DFT results

COOH adsorbed on Ni/Si-terminated NiSi(111) by optB88-vdW//rev-vdW-DF2 (remark: the same calculation in rev-vdW-DF2 missed its lab check) -> E$_f$ [H$_2$O(g)/CH$_4$(g)/H$_2$(g) reference] 0.96 eV
bond cleavage in CH$_2$N* yielding HCN* + H* on ε-TaN(10-11) terminated by N atoms by rev-vdW-DF2 (remark: this method missed its lab check) -> E$_{TS}$ − E$_{IS}$, with the adsorbed reactant as initial state 0.63 eV
bare Si(100) in the p(2×2) buckled-dimer reconstruction, C atom (in CH3; bonded to 3 H, and to Si of the surface) of reacted AlMe3 (split into C2H6Al (on Si) and CH3 (on Si)), surface coverage 0.85 nm⁻² by PBEsol ΔSCF on r²SCAN+rVV10 geometries (remark: its lab check passed, but had no case like this; other products may be lower) -> E$_B$(C 1s) (adsorbate-free surface E$_{vac}$ = 0, calibrated to one experimental line) 288.90 eV
the reaction CH3CHCHC* → CH3CCHC* + H* on Ru(10-15) by RPBE//rev-vdW-DF2 (remark: not checked against measurements) -> ΔE of reaction with adsorbates at infinite separation -0.33 eV
amorphous Si$_3$N$_4$ with F and NH surface densities of 4.3 and 4.3 nm⁻², respectively, etch step (*N)2SiF2 + CH3F(g) → (*N)SiF3 + *N(CH3) (CH3F breaking the Si-N back bond; once the site has reacted with 1 HF), Si site, starting coordination 2 F (1.58, 1.58 Å) + 2 N (1.72, 1.74 Å), rupture of the 1.72 Å bond, lateral cell area 1.16 nm² by RPBE//r²SCAN+rVV10 (remark: r2SCAN+rVV10 missed its lab check on barriers; its edge-sharing tetrahedra may be unusually reactive; one patch of a glass that a learned potential made; one site of one small amorphous model; the surface is metastable, as it has a lower form) -> intrinsic activation barrier (referenced to the adsorbed reactants) 2.91 eV, TS energy relative to isolated reactants 2.96 eV, reverse barrier height 3.29 eV, overall forward barrier (maximum energy rise between any two states in reaction order) 2.96 eV
amorphous InGaZnO$_4$ (a-InGaZnO$_4$), O atom (bonded to 3 In and 1 Zn; 3.42 Å from the defect) at an O vacancy (charge 0; the missing O was bonded to 1 Ga and 3 Zn; nearest metals Zn at 1.7 Å, Zn at 1.8 Å, Ga at 1.8 Å, Zn at 2.6 Å and In at 3.4 Å) by DFT-r2SCAN (remark: not checked against measurements; a learned potential made the glass; with the core hole its sign may differ) -> initial-state O 1s core-level binding energy shift relative to the O average in the defect-free film -0.01 eV, initial-state ΔBE(O 1s) vs. the same atom without the defect -0.04 eV
the gas-phase dissociative electron attachment e⁻ + RhH(CO)3 → RhH(CO)2⁻ + CO by r²SCAN-D4//ωB97X-D3(BJ) (remark: not checked against measurements) -> 0 K thermochemical threshold energy 0.22 eV
cubic BN, Ni interstitial (Ni$_{\mathrm{i}}$), neutral charge state by DFT-r2SCAN -> nearest-neighbor Ni–N distance 1.70 Å, distance between Ni and its 2nd closest neighboring N atom 1.78 Å, nickel–boron distance for the 2 closest boron neighbors 1.81 Å, Ni–N distance (3rd nearest N atom) 1.81 Å, distance between Ni and its 4th closest N neighbour 1.96 Å, Ni–B distance (3rd nearest B atom) 1.96 Å